When La on Zr's site in ZrSiO4 (space group I41/amd) (charge +1, spin 1, about C1 symmetry, nucleus: O with 1 Si at 1.66 Å and 2 Zr at 2.20 to 2.30 Å, 2.26 Å from the atom with the most spin) is calculated with PBEsol on HSE06 geometries (remark: the defect's images may have set the spin's place; the sign means little, as η is near 1), the nuclear quadrupole coupling constant of ¹⁷O is 3.39 MHz. We ran DFT-HSE06 on a gallium–yttrium defect pair (Ga_Al–Y_Al) in alpha-Al2O3 (space group R-3c, rhombohedral) (charge -1, spin 1/2, about C1 symmetry, nucleus: O with 3 Al at 1.82 to 2.01 Å, 2.27 Å from the atom with the most spin) (remark: this charge is never the stable one) and found that its smallest-magnitude principal value of the ¹⁷O hyperfine tensor is -70.2 MHz, its ¹⁷O A-tensor eigenvalue of intermediate magnitude is -70.4 MHz, its ¹⁷O principal hyperfine coupling constant (largest in magnitude) is -96.0 MHz and its core contribution to the ¹⁷O Fermi contact term is 5.73 MHz. We ran r²SCAN+rVV10//rev-vdW-DF2 on the net deposition reaction HfF4 (g) + 4 SiH4 (g) -> HfSi2 (s) + 2 SiF2 (g) + 8 H2 (g) (remark: this method missed its lab check, putting depositions too far uphill) and found that its E_elec(products) − E_elec(reactants) is 2.77 eV, its ΔG at 200 °C with each gas at 1 bar is -0.22 eV, its ΔG at 300 °C with each gas at 1 bar is -0.78 eV and its ΔG at 400 °C with each gas at 1 bar is -1.36 eV. When the gas-phase insertion Pt(MeCp)(CH3)3 + SiF2 → Pt(SiF2CH3)(MeCp)(CH3)2 is calculated with ωB97X-D3(BJ), the entropy change from separated reactants to the transition state on the singlet potential energy surface at 298 K and 1 bar is -191.3 J/(mol K) and the ZPVE term in the enthalpy barrier for the singlet channel with respect to infinitely separated reactants is 5.2 kJ mol⁻¹. We ran RPBE on r²SCAN geometries on lanthanum diffusion via vacancies in Ag (space group Fm-3m, cubic) (substituting for Ag, as a complex with a vacant Ag site) (remark: the same calculation in r2SCAN missed its lab check on differences between solutes) and found that its Q with thermal equilibrium vacancies is 0.81 eV and its diffusion activation energy at constant vacancy concentration is 0.17 eV. We ran r²SCAN on r²SCAN+rVV10 geometries on a surface Ge atom (bonded to 2 Ge, and to C of the adsorbate; 0.6 Å below the adsorbate-free surface's top heavy atom) beside reacted CH2 (inserted into a surface Ge-Ge bond) on clean Ge(100)-p(2×2) with buckled dimers (adsorbed at a surface density of 0.78 × 10¹⁴ per cm²) (remark: other products may be lower) and found that its Ge Bader charge (ground state) is 0.46 e. When an O atom (of a hydroxyl; neighbours Ga at 1.88 Å (which has 4 O), Zn at 2.09 Å (4 O), Zn at 2.39 Å (4 O); H at 0.974 Å; 0.97 Å from the defect) at interstitial H (charge +1; as a hydroxyl; nearest metals Zn at 2.6 Å, Ga at 2.6 Å, Zn at 2.7 Å, In at 2.8 Å and In at 3.2 Å) in a-InGaZnO4 (cooling rate 3 K/ps) (spectrum broadened by 1 eV, photon energies calibrated using the experimental ZnO peak) is calculated with LAK with a full core hole on r²SCAN geometries (remark: not checked against measurements; a learned potential made the glass; includes a lasting rearrangement of the glass), the σ_peak (O K-edge absorption, 1st of 2 peaks) is 1.32 Mb and the O K-edge XAS peak cross-section (peak 2 of 2) is 0.82 Mb. We ran RPBE//rev-vdW-DF2 on the SiH2Cl2* → SiH2Cl* + Cl* step on Si-terminated Mo3Si(110) at a N(CH3)2 precoverage of 3.7 nm⁻² (lateral cell area: 1.35 nm²) (remark: the layer rearranges into a higher form than its reference, and a lower one may exist; the search may have missed a lower arrangement of the layer) and found that its forward barrier Ea,fwd, referenced to the adsorbed reactant is 0.78 eV, its reverse barrier referenced to the products adsorbed separately is 0.25 eV, its Ea,app (from the gas-phase reactant) is 0.53 eV and its ΔETS relative to the clean surface (gas-phase reference for both) is 0.95 eV.